Calculated properties

formula, space group, case, theory, density of states within about 0.4 eV of the Fermi level [states/eV per atom]
CsTe2O6, Fd-3m, on the lattice of CsSe2O6, r2SCAN+D4, 0.088